Computed values

According to r2SCAN + T-matrix, a substitutional chromium dopant (Cr_Ge) in diamond-cubic germanium (charge state -1, 3 unpaired electrons) (remark: not checked against measurements; leaves out scattering by the defect's spin or reorientation) has a phonon frequency at the scattering resonance of 1.1 THz.
At the r2SCAN + T-matrix level, V_C in 4H-carborundum (space group P63mc, hexagonal) (polytype 4H, cubic (k) C lattice site, charge state q = +2) (remark: not checked against measurements; the defect's scattering is probably a little low; a weak resonance can come from the cell's size; a lower structure may have been missed; this charge state may not be the stable one) shows a phonon frequency at the scattering resonance of 5.1 THz.
At the r2SCAN + T-matrix level, a nitrogen interstitial defect (N_i) in cubic C (carbon) (space group Fd-3m, cubic) (zero net charge, N↑ − N↓ = 1) (remark: not checked against measurements; leaves out scattering by the defect's spin or reorientation) shows a phonon frequency at the scattering resonance of 11 THz.
According to HSE06 (partly with r2SCAN force constants) + T-matrix, a substitutional fluorine dopant (F_Si) in diamond cubic elemental silicon (space group Fd-3m, cubic) (net charge +1, off-centre F in the optimised geometry) (remark: not checked against measurements; from a small supercell, whose images affect the defect strongly; rough, as an atom is too loosely held to be harmonic; rough, as it relaxed to another structure than r2SCAN's; that move may be an artifact of one k-point; rough, as its distortion may be an artifact of one k-point) has a phonon frequency at the scattering resonance of 1.2 THz.
According to HSE06 (partly with r2SCAN force constants) + T-matrix, an antimony dopant on an arsenic site (Sb_As) in cubic boron monoarsenide (space group F-43m, cubic) (uncharged) (remark: not checked against measurements) has a phonon frequency at the scattering resonance of 4.1 THz.
At the r2SCAN + T-matrix level, Ta on Al's site in wurtzite AlN (space group P63mc) (charge +2) (remark: not checked against measurements; the defect's scattering is probably a little low; a weak resonance can come from the cell's size) shows a phonon frequency at the scattering resonance of 3.3 THz.
According to r2SCAN + T-matrix, an arsenic dopant on an oxygen site (As_O) in rock-salt magnesium monoxide (charge state -1) (remark: not checked against measurements; the defect's scattering is probably a little low; a weak resonance can come from the cell's size) has a phonon frequency at the scattering resonance of 4.7 THz.
According to PBEsol (partly with r2SCAN force constants) + T-matrix, an arsenic dopant on a boron site (As_B) in cubic BN (boron nitride) (space group F-43m, cubic) (charge state +2) (remark: not checked against measurements; the defect's scattering is probably a little low; a weak resonance can come from the cell's size; from a small supercell, whose images affect the defect strongly) has a phonon frequency at the scattering resonance of 7.7 THz.